DFT results

filled skutterudite LaFe4Sb12 | r²SCAN (remark: doubtful) | N(E) within ~0.4 eV of E_F: 0.272 states/eV per atom | spin polarisation of the electronic states near the Fermi level: -75.32 %
monoclinic NbWO4 in #8, 2D sheet, 1 monolayer | GGA-PBE (remark: doubtful: it includes the strain energy of another functional's geometry) | heat of formation: -2.04 eV/atom
monoclinic TiNbGe2Si2(100) surface in #5, thickness t = 6.4 Å | GGA-PBE | N(E) within ~0.2 eV of E_F: 0.561 states/eV per atom
tetragonal CoNiIn2(110) surface in #123, thickness t = 6.5 Å | LDA | electron work function: 4.85 eV